Calculated properties

| Formula | Space group | Theory | Calculated energy gap within Hubbard-I (either gapless or with a 4f level as a gap edge) [eV] |
|---|---|---|---|
| EuSO4 | I-42m | PBEsol with Hubbard-I f levels | 3.7 |
| SmAg2Sn2 | I4/mmm | PBEsol with Hubbard-I f levels | 0.0 |
| In1 Mg3 Sm2 | R-3m, no. 166 | PBEsol with Hubbard-I f levels | 0.0 |
| EuRhIr | Imma | PBEsol with Hubbard-I f levels | 0.0 |